{"formula": "Mg adatom on bare TiC(100)", "xc": "r2SCAN+rVV10", "remark": "this method missed its lab check on metal adatoms", "adsorption energy relative to the free atom (negative = bound) [eV]": -1.178}
{"formula": "clean Mo(110)", "case": "band of the symmetric C-H stretch of CH3 bonded to C (2 modes per cell) at the reacting site after the step Ru(dmbd)(CO)3 → Ru(dmbd)(CO)2* + CO* (dmbd = 2,3-dimethylbutadiene), 1.1 nm² cell", "xc": "GGA-PBEsol", "remark": "not checked against measurements; the product may have lower forms", "I_IR per cell (E ⊥ surface) [km/mol]": 6.5}